A bromine substitutional on tellurium (site 1 of 2) in a sheet of MoSeTe (12.5% Br substitution) was studied in DFT-PBEsol (remark: doubtful), where its work function φ equals 4.71 eV.